Calculated properties

Within r2SCAN, Te at the Σ5 (210)[001] symmetric tilt grain boundary in fcc Ag (most stable site, one solute atom per 0.75 nm²) is found to have a shortest Te–Ag interatomic distance involving the solute of 2.90 Å, a QTAIM charge of the Te solute of -0.23 e and a Voronoi polyhedral volume of the Te solute atom of 21.7 Å³.